Computed values

formula & system & method & remark & result \\
\hline
GaP(110), otherwise clean & reaction CH3* + H* → CH4(g) (recombinative desorption) at two bonded surface atoms (Ga-CH3 and P-H), in-plane supercell area of 1.25 nm² & r2SCAN+rVV10 & this method missed its lab check on barriers; a higher saddle may lie on the way & reaction barrier 1.80 eV; back-reaction barrier from the surface-bound products 1.82 eV \\
diamond-cubic germanium & (V$_{\mathrm{Ge}}$ + C$_{\mathrm{Ge}}$) complex, at the measured lattice, charge -1, spin 1/2, about Cs symmetry, nucleus: Ge with 1 C at 1.99 Å and 3 Ge at 2.48 to 2.51 Å, 1.99 Å from the atom with the most spin, mean of 3 alike & HSE06 & sensitive to the k-mesh; the isotropic part lacks core polarization & isotropic ⁷³Ge hyperfine constant 12.6 MHz; anisotropic ⁷³Ge hyperfine coupling constant b (A∥ = a + 2b) -0.51 MHz \\
initially clean W(110) surface with H at a coverage of 10.6 × 10¹⁴ cm⁻² & recoil ejection of H from the surface, T = 0 K, cell area A = 0.85 nm², outward recoil ⊥ surface, outermost H bound to 3 substrate W atoms & r2SCAN molecular dynamics & this method missed its lab check on differences between elements' cohesive energies; from the kinematics of one elastic head-on hit from behind, so not a sputtering threshold & minimum He projectile energy E$_{min}$ for the threshold recoil 5.23 eV; minimum Ne projectile energy E$_{min}$ for the threshold recoil 18.6 eV; minimum Ar projectile energy E$_{min}$ for the threshold recoil 35.0 eV; minimum Kr projectile energy E$_{min}$ for the threshold recoil 71.6 eV; minimum Xe projectile energy E$_{min}$ for the threshold recoil 111 eV; electron beam energy at the knock-on threshold 1.54 keV \\
MFM capacitor at V = 0 (film: Pca21 HfO$_{2}$ (001), both electrodes: W (110)) & 8 cation planes thick, bcc W strained to fit the film, abrupt single-domain model, polarization counted from cubic fluorite, with 1 O removed for each outermost cation at its top interface, polarized away from the top interface & PBEsol on r2SCAN+rVV10 geometries & not checked against measurements; includes any change in the interface's reconstruction & uncorrected oxygen removal energy at the stoichiometric interface with respect to O$_{2}$ at 0 K 4.23 eV per O removed \\